Simulation summary

Compound & Space group & System & Method & Result \\
\hline
Ba₂NiAl intermetallic & R3m, rhombohedral & - & r²SCAN & volume 37 Å³/atom \\
Ti₂Fe₂Rh₂GaAl & P-4m2, tetragonal & - & HSE06 & theoretical smallest direct gap 1.128 eV; hole mass (harmonic mean over directions) 0.371 m_e \\
NbRu5Al4 & P4/mmm & at 3 GPa & r²SCAN & volume 14 Å³/atom \\
Ni₂CuAl₄ intermetallic & R-3m, rhombohedral & - & EAM (force field) & volume 17 Å³/atom \\